Simulation summary

VBe4 [I4/mmm], (114) surface | r²SCAN | work function 4.66 eV